Q: What does PET-OMAD-S+D3(BJ) (machine-learned potential) give for rhombohedral antimony selenide?
A: The shear modulus (Hill average) is 23.17 GPa, the Young's modulus (Hill average) is 60.13 GPa, the elastic constant C11 is 82.92 GPa, the elastic constant C12 is 28.68 GPa, the elastic constant C13 is 38.47 GPa and the elastic constant C33 is 68.51 GPa.

Q: What does DFT-PBEsol give for PtWSe4 [#10] (remark: doubtful: it includes the strain energy of another functional's geometry)?
A: The formation energy is -0.17 eV/atom.

Q: What does PET-OMAD-S (machine-learned potential) give for ordered Ga0.5Al0.5P [#115] (+1% biaxial strain in the (001) plane)?
A: The volume is 20.5 Å³/atom.

Task: estimate the LDA (VWN) result for a sheet of MnBi2Te4.
Answer: largest spin moment on one atom 4.247 μB

Q: What does PET-MAD-S 1.6 (machine-learned potential) give for ordered Hg0.4Zn0.6S0.8Se0.2 [#160]?
A: The lowest optical phonon at the zone centre (negative if imaginary) is 17.79 cm⁻¹.

Q: What does r2SCAN+rVV10+SOC give for AuIn2Cl3 [#164] (at 3 GPa)?
A: The volume is 25.0 Å³/atom.

Q: What does DFT-HSE06 give for bismuth scandate (BiScO3) [#167]?
A: The theoretical band gap is 2.96 eV.

Task: estimate the PW91 result for Al2FeB6 [#12] (remark: doubtful: it includes the strain energy of another functional's geometry).
Answer: formation energy -0.08 eV/atom

Q: What does DFT-PBE give for ordered K0.5Li0.5HO [#38] (at 6 GPa)?
A: The theoretical band gap is 3.61 eV.

Q: What does DFT (LDA) give for CuAu-I ordered Ga0.5In0.5As (+1% biaxial strain in the (001) plane, other dimensions held)?
A: The energy relative to the unstrained cell is 2.195 meV/atom and the mean in-plane stress, positive in tension is 1.384 GPa.

Q: What does SCAN give for Ge3Si8C [#8] (-4.5% uniaxial strain along [100])?
A: The density of states within about 0.4 eV of the Fermi level is 0.069 states/eV per atom.

Task: estimate the DFT-PBE result for AgCuAl2 [P2/m] (-1.2% biaxial strain in the (001) plane).
Answer: lattice constant a 4.575 Å, lattice constant b 2.864 Å, lattice constant c 4.970 Å, density 6.131 g/cm³, mean distance to the nearest neighbour 2.699 Å and shortest distance from Cu to its first shell of neighbours 2.699 Å

Q: What does MACE-MPA-0+D3(BJ) (machine-learned potential) give for zinc metastannate (ZnSnO3) [#160]?
A: The bulk modulus is 163 GPa.

Q: What does DFT-HSE06 give for Cd2Bi2Te5 [P-3m1] (on the lattice of Pb2Bi2Te5)?
A: The theoretical band gap is 0.18 eV.

Q: What does PBEsol+D3 give for ordered GaSb0.5As0.5 [#156] (remark: doubtful: it includes the strain energy of another functional's geometry)?
A: The formation energy is -0.18 eV/atom.

Q: What does PET-MAD-S 1.6 (machine-learned potential) give for TaGeC2 [#186]?
A: The formation energy is 0.25 eV/atom.